DFT results

formula & case & theory & remark & result \\
\hline
Ta(110) (clean surface) & ordered monolayer of the amine C18H39N (R-NH2 → RNH2*, R = octadecyl), areal density 3.72 nm⁻², 2-molecule supercell & rev-vdW-DF2 & this kind of calculation missed its lab check; such changes were mostly too negative & ΔWF upon coating -2.57 eV \\
bare CoSi2(111), ending in a Si-Co-Si trilayer & ordered monolayer of the amine C4H11N (R-NH2 → RNH2*, R = butyl), areal density 3.28 nm⁻², 2-molecule supercell & BEEF-vdW on rev-vdW-DF2 geometries & this kind of calculation missed its lab check; such changes were mostly too negative; not every molecule is bonded to the surface & ΔWF upon coating -2.14 eV \\
α-quartz SiO2(10-10) with 7.6 vicinal silanols per nm² & ordered monolayer of the silanetriol C12H28O3Si (O-H* + R-Si(OH)3 → O-Si(OH)2R* + H2O, R = dodecyl), areal density 3.82 nm⁻², 1-molecule supercell & optB88-vdW on rev-vdW-DF2 geometries & this kind of calculation missed its lab check; such changes were mostly too negative; the silanes aren't cross-linked & ΔWF upon coating (vacuum-level offset, band bending not included) -0.20 eV \\
adsorbate-free monoclinic ZrO2(-111) surface & ordered monolayer of the thiol C11H24OS (R-SH → RS* + H*, R = 11-hydroxyundecyl, H* on a surface anion), areal density 2.25 nm⁻², 1-molecule supercell & optB88-vdW on rev-vdW-DF2 geometries & this kind of calculation missed its lab check; such changes were mostly too negative & ΔWF upon coating (vacuum-level offset, band bending not included) -1.25 eV \\
bare tetragonal SrTiO3(001), TiO2-ended & ordered monolayer of the amine C6H7N (R-NH2 → RNH2*, R = phenyl), areal density 4.95 nm⁻², 3-molecule supercell & optB88-vdW on rev-vdW-DF2 geometries & this kind of calculation missed its lab check; such changes were mostly too negative; not every molecule is bonded to the surface & ΔWF upon coating (vacuum-level offset, band bending not included) -1.49 eV \\
bare (10-10) surface of AlN & ordered monolayer of the phosphonic acid C4H11O3P (R-PO(OH)2 → RPO3H* + H*, R = butyl, H* on a surface anion), areal density 4.32 nm⁻², 2-molecule supercell & optB88-vdW on rev-vdW-DF2 geometries & this kind of calculation missed its lab check; such changes were mostly too negative; protons moved, so the layer isn't quite the equation's product; the molecules pull a cation off the surface, and may etch it & ΔWF upon coating (vacuum-level offset, band bending not included) -0.76 eV \\
bare (100) surface of ZrN & ordered monolayer of the carboxylic acid C9H18O2 (R-COOH → RCOO* + ½ H2, R = octyl), areal density 3.18 nm⁻², 1-molecule supercell & optB88-vdW on rev-vdW-DF2 geometries & this kind of calculation missed its lab check; such changes were mostly too negative; noisy by about 0.05 eV & ΔWF upon coating 0.13 eV \\
Rh(111) (clean surface) & ordered monolayer of the sulfonic acid C8H18O3S (R-SO3H → RSO3* + ½ H2, R = octyl), areal density 3.22 nm⁻², 1-molecule supercell & optB88-vdW on rev-vdW-DF2 geometries & this kind of calculation missed its lab check; such changes were mostly too negative; noisy by about 0.05 eV & ΔWF upon coating -2.20 eV \\
bare monoclinic HfO2(001) & ordered monolayer of the phosphonic acid C6H6F9O3P (R-PO(OH)2 → RPO3H* + H*, R = 1H,1H,2H,2H-perfluorohexyl, H* on a surface anion), 1.9 molecules per nm², 1 per cell & rev-vdW-DF2 & this kind of calculation missed its lab check; such changes were mostly too negative; the surface may rebuild to a lower form; protons moved, so the layer isn't quite the equation's product; includes a rearrangement of the surface & ΔWF upon coating (vacuum-level offset, band bending not included) -1.04 eV \\
bare SnO2(110) in the rutile structure & ordered monolayer of the phosphonic acid C12H24F3O3P (R-PO(OH)2 → RPO3H* + H*, R = 12,12,12-trifluorododecyl, H* on a surface anion), areal density 2.33 nm⁻², 1-molecule supercell & optB88-vdW on rev-vdW-DF2 geometries & this kind of calculation missed its lab check; sensitive to the slab's thickness; such changes were mostly too negative; protons moved, so the layer isn't quite the equation's product & ΔWF upon coating (vacuum-level offset, band bending not included) -0.89 eV \\
Ti(0001) (clean surface) & ordered monolayer of the phosphonic acid C4H11O3P (R-PO(OH)2 → RPO3H* + ½ H2, R = butyl), areal density 3.37 nm⁻², 1-molecule supercell & optB88-vdW on rev-vdW-DF2 geometries & this kind of calculation missed its lab check; r2SCAN+rVV10's magnetism here may be an artefact; such changes were mostly too negative; noisy by about 0.05 eV; a packing that reacted further is lower, so the layer may not last; without spin, though the layer may be magnetic & ΔWF upon coating -1.88 eV \\
Al(111) (clean surface) & ordered monolayer of the phosphonic acid C8H19O3P (R-PO(OH)2 → RPO3* + H2, R = octyl), areal density 4.84 nm⁻², 1-molecule supercell & r2SCAN+rVV10 on rev-vdW-DF2 geometries & this kind of calculation missed its lab check; such changes were mostly too negative; a thicker slab binds a little more weakly; the molecules pull a cation off the surface, and may etch it & ΔWF upon coating -1.90 eV \\
bare α-Al2O3(1-102) & ordered monolayer of the alcohol C12H26O (R-OH → RO* + H*, R = dodecyl, H* on a surface anion), 2.74 molecules per nm², 2 per cell & BEEF-vdW on rev-vdW-DF2 geometries & this kind of calculation missed its lab check; such changes were mostly too negative & ΔWF upon coating (vacuum-level offset, band bending not included) -0.62 eV \\
bare Re(0001) & ordered monolayer of the phosphonic acid C10H6F17O3P (R-PO(OH)2 → RPO3H* + ½ H2, R = 1H,1H,2H,2H-perfluorodecyl), 3.81 molecules per nm², 1 per cell & optB88-vdW on rev-vdW-DF2 geometries & this kind of calculation missed its lab check; such changes were mostly too negative; noisy by about 0.05 eV & ΔWF upon coating -0.43 eV \\
bare WC(0001), ending in W & ordered monolayer of the carboxylic acid C11H5F17O2 (R-COOH → RCOO* + ½ H2, R = 1H,1H,2H,2H-perfluorodecyl), 2.28 molecules per nm², 1 per cell & rev-vdW-DF2 & this kind of calculation missed its lab check; such changes were mostly too negative; a carboxylate has bent over, and binds through its carbon too & ΔWF upon coating -0.30 eV \\
Cu(110) (clean surface) & ordered monolayer of the thiol C8H18S (R-SH → RS* + ½ H2, R = octyl), areal density 5.58 nm⁻², 1-molecule supercell & BEEF-vdW on rev-vdW-DF2 geometries & this kind of calculation missed its lab check; without the metal adatoms that real thiolates bind; such changes were mostly too negative; a thicker slab binds a little more weakly & ΔWF upon coating -0.52 eV \\
Si(110) with every atop Si site capped by one H atom & ordered monolayer of the alkyne C6H10 (Si-H* + R-C≡CH → Si-CH=CHR*, R = butyl), areal density 3.19 nm⁻², 2-molecule supercell & BEEF-vdW on rev-vdW-DF2 geometries & this kind of calculation missed its lab check; such changes were mostly too negative & ΔWF upon coating (vacuum-level offset, band bending not included) -0.74 eV \\
bare (110) surface of NiAl & ordered monolayer of the thiol C12H23F3S (R-SH → RS* + ½ H2, R = 12,12,12-trifluorododecyl), areal density 4.33 nm⁻², 1-molecule supercell & r2SCAN+rVV10 on rev-vdW-DF2 geometries & this kind of calculation missed its lab check; such changes were mostly too negative & ΔWF upon coating -0.34 eV \\
bare (110) surface of RuAl & ordered monolayer of the thiol C12H10S (R-SH → RS* + ½ H2, R = biphenyl-4-yl), areal density 3.19 nm⁻², 2-molecule supercell & BEEF-vdW on rev-vdW-DF2 geometries & this kind of calculation missed its lab check; r2SCAN+rVV10's magnetism here may be an artefact; such changes were mostly too negative; a ring has leant over, and binds through its carbons & ΔWF upon coating -1.03 eV \\
bare (10-10) surface of GaN & ordered monolayer of the phosphonic acid C12H11O3P (R-PO(OH)2 → RPO3H* + H*, R = biphenyl-4-yl, H* on a surface anion), areal density 3.04 nm⁻², 1-molecule supercell & rev-vdW-DF2 & this kind of calculation missed its lab check; such changes were mostly too negative; protons moved, so the layer isn't quite the equation's product & ΔWF upon coating (vacuum-level offset, band bending not included) 0.75 eV \\
clean wurtzite ZnO(10-10) & ordered monolayer of the amine C6H7N (R-NH2 → RNH2*, R = phenyl), areal density 2.98 nm⁻², 1-molecule supercell & optB88-vdW on rev-vdW-DF2 geometries & this kind of calculation missed its lab check; such changes were mostly too negative & ΔWF upon coating (vacuum-level offset, band bending not included) -1.52 eV \\
bare (100) surface of MgO & ordered monolayer of the sulfonic acid C8H18O3S (R-SO3H → RSO3* + H*, R = octyl, H* on a surface anion), areal density 3.25 nm⁻², 2-molecule supercell & rev-vdW-DF2 & this kind of calculation missed its lab check; such changes were mostly too negative & ΔWF upon coating (vacuum-level offset, band bending not included) 0.88 eV \\
Ir(111) (clean surface) & ordered monolayer of the carboxylic acid C5H10O2 (R-COOH → RCOO* + ½ H2, R = butyl), areal density 3.93 nm⁻², 1-molecule supercell & BEEF-vdW on rev-vdW-DF2 geometries & this kind of calculation missed its lab check; such changes were mostly too negative & ΔWF upon coating -1.88 eV \\
bare (100) surface of TiN & ordered monolayer of the sulfonic acid C8H18O3S (R-SO3H → RSO3* + ½ H2, R = octyl), areal density 4.48 nm⁻², 2-molecule supercell & optB88-vdW on rev-vdW-DF2 geometries & this kind of calculation missed its lab check; such changes were mostly too negative; noisy by about 0.05 eV & ΔWF upon coating 0.78 eV \\
bare GeO2(110) in the rutile structure & ordered monolayer of the phosphonic acid C12H27O3P (R-PO(OH)2 → RPO3H* + H*, R = dodecyl, H* on a surface anion), areal density 2.8 nm⁻², 1-molecule supercell & BEEF-vdW on rev-vdW-DF2 geometries & this kind of calculation missed its lab check; sensitive to the slab's thickness; such changes were mostly too negative & ΔWF upon coating (vacuum-level offset, band bending not included) -2.33 eV \\
Au(111) (clean surface) & ordered monolayer of the carboxylic acid C7H6O2 (R-COOH → RCOO* + ½ H2, R = phenyl), areal density 3.92 nm⁻², 2-molecule supercell & optB88-vdW on rev-vdW-DF2 geometries & this kind of calculation missed its lab check; such changes were mostly too negative; noisy by about 0.05 eV; without the herringbone reconstruction & ΔWF upon coating -0.99 eV \\
bare (111) surface of Cu2O & ordered monolayer of the carboxylic acid C5H10O2 (R-COOH → RCOO* + H*, R = butyl, H* on a surface anion), areal density 4.84 nm⁻², 3-molecule supercell & optB88-vdW on rev-vdW-DF2 geometries & this kind of calculation missed its lab check; such changes were mostly too negative; a non-stoichiometric surface may be more stable; not every molecule is bonded to the surface; protons moved, so the layer isn't quite the equation's product; includes a rearrangement of the surface & ΔWF upon coating (vacuum-level offset, band bending not included) -1.54 eV \\
bare (110) surface of RuO2 & ordered monolayer of the carboxylic acid C7H6O2 (R-COOH → RCOO* + H*, R = phenyl, H* on a surface anion), areal density 3.4 nm⁻², 2-molecule supercell & optB88-vdW on rev-vdW-DF2 geometries & this kind of calculation missed its lab check; r2SCAN+rVV10's magnetism here may be an artefact; such changes were mostly too negative; noisy by about 0.05 eV; without spin, though the layer may be magnetic & ΔWF upon coating -1.09 eV \\
bare θ-TaN(0001), ending in Ta & ordered monolayer of the carboxylic acid C5H10O2 (R-COOH → RCOO* + ½ H2, R = butyl), areal density 3.84 nm⁻², 2-molecule supercell & BEEF-vdW on rev-vdW-DF2 geometries & this kind of calculation missed its lab check; such changes were mostly too negative; a carboxylate has bent over, and binds through its carbon too & ΔWF upon coating -2.17 eV \\
W(110) (clean surface) & ordered monolayer of the carboxylic acid C13H23F3O2 (R-COOH → RCOO* + ½ H2, R = 12,12,12-trifluorododecyl), areal density 4.72 nm⁻², 1-molecule supercell & rev-vdW-DF2 & this kind of calculation missed its lab check; such changes were mostly too negative; a carboxylate has bent over, and binds through its carbon too & ΔWF upon coating 0.26 eV \\
Pt(111) (clean surface) & ordered monolayer of the sulfonic acid C12H26O3S (R-SO3H → RSO3* + ½ H2, R = dodecyl), areal density 4.28 nm⁻², 2-molecule supercell & optB88-vdW on rev-vdW-DF2 geometries & this kind of calculation missed its lab check; such changes were mostly too negative; noisy by about 0.05 eV; includes a rearrangement of the surface & ΔWF upon coating -2.67 eV \\
H-terminated Ge(100)-(2×1) (one H per dimer atom) & ordered monolayer of the alkene C13H27N (Ge-H* + R-CH=CH2 → Ge-CH2CH2R*, R = 11-aminoundecyl), areal density 3.13 nm⁻², 1-molecule supercell & BEEF-vdW on rev-vdW-DF2 geometries & this kind of calculation missed its lab check; such changes were mostly too negative & ΔWF upon coating (vacuum-level offset, band bending not included) -1.31 eV \\